ScYN2 in Pmmn; PBEsol; bulk modulus 188 GPa
LaAlS2 in P21/m; PBEsol; bulk modulus 70 GPa
Co2Ga3 in P-3m1; PBEsol; bulk modulus 157 GPa
Sc3AuIn2Al3 in P-62m; PBEsol; bulk modulus 92 GPa
RhAuCu4 in F-43m; HISS; bulk modulus 156 GPa
Ti2In2N in R-3m; PET-MAD-S 1.6 (machine-learned potential); bulk modulus 107 GPa
CdSiF6 in Fm-3m; LDA; bulk modulus 95 GPa
IrAgCu2 in Pmm2; PET-OMAD-S (machine-learned potential); bulk modulus 185 GPa
TiRh3In2 in P4/mmm; PBEsol; bulk modulus 181 GPa
ordered In0.6Al0.4P0.8As0.2 in Imm2; PBEsol; bulk modulus 72 GPa
Cd2HgSeTe2 in Imm2; PBEsol; bulk modulus 44 GPa
MoPt5 in Cmmm; SevenNet-0 (machine-learned potential); bulk modulus 241 GPa
Y3Fe2Hg in P4/mmm; HSE06 (remark: not the ground state; doubtful); bulk modulus 62 GPa
HfZr2Ni in P4/mmm; SevenNet-0 (machine-learned potential); bulk modulus 111 GPa
RbNaOsO4 in I-4; PBEsol; bulk modulus 16 GPa
ZnPtSb in F-43m; HSE06; bulk modulus 120 GPa
KBaTa2O6 in Fm-3m; PET-OMat-S (machine-learned potential); bulk modulus 183 GPa
La2PdCu in P4/mmm; HSE06; bulk modulus 60 GPa
In2TaAsO8 in Cmmm; SevenNet-l3i5 (machine-learned potential); bulk modulus 171 GPa
Ba2CdO3 in P-3m1; LDA; bulk modulus 102 GPa
Y3CuZrS7 in P63mc; PBEsol; bulk modulus 67 GPa
Zn4SeTe3 in R3m; PET-OMat-S (machine-learned potential); bulk modulus 44 GPa
ordered Sr0.25Ca0.75AuAs in C2/m; PBEsol; bulk modulus 67 GPa
PdGa2 in Fm-3m; PBEsol; bulk modulus 109 GPa
Al7P2As2Sb3 in R3m; PET-OMat-S (machine-learned potential); bulk modulus 60 GPa
Co3Ga2Ge in Cmmm; PBEsol; bulk modulus 192 GPa
Cd2VO4 in C2/m; PBEsol; bulk modulus 126 GPa
Ti2Zr2N3 in C2/m; MACE-MPA-0 (machine-learned potential); bulk modulus 203 GPa
ordered Pb2SnSe0.5Te2.5 in P3m1; MACE-MPA-0 (machine-learned potential); bulk modulus 36 GPa
ScLa2Y in I-4m2; PBEsol; bulk modulus 35 GPa
Pd3AuZn4 in P4/mmm; PET-MAD-S 1.6 (machine-learned potential); bulk modulus 125 GPa
Ni3CuSi2 in P6/mmm; PBEsol; bulk modulus 175 GPa